Computed values

| crystal | space group | case | theory | remark | work function [eV] | expt. |
|---|---|---|---|---|---|---|
| AlGeTe<sub>3</sub> | Cmc2<sub>1</sub> | free-standing 2D crystal, 2 layers | r2SCAN+rVV10 | - | 5.25 | - |
| BiAu<sub>2</sub>Y<sub>2</sub> | P4/mbm | (101) face, 10.3 Å film | EV93 | - | 2.87 | - |
| Ag<sub>5</sub>ZrSc<sub>4</sub> | P4/mmm | (110) face, 9.5 Å film | PBEsol | - | 3.69 | - |
| Ni<sub>2</sub>SrGe<sub>2</sub> | I4/mmm | (101) face, 15.3 Å film | HISS | - | 4.33 | - |
| MnSnAgTe<sub>3</sub> | - | (001)-cut slab, about 9 Å thick (on the ordered crystal's own axes), with Se for the outermost Te | MS-B86bl | - | 4.81 | - |
| rutile molybdenum dioxide | P4<sub>2</sub>/mnm | (101) face, 10.4 Å film | PBEsol | - | 4.11 | MoO2 (P21/c): work function = 5.9 eV (photoemission spectroscopy) |
| ZrNb3C3 | R3m | (11-20) surface, 4.7 Å film | PBEsol | - | 3.57 | - |
| CoIr<sub>2</sub>Ru | - | (100)-cut slab, about 8 Å thick ({110} on the underlying tetragonal axes), with Pt for the outermost Ru | HISS | doubtful | 5.01 | - |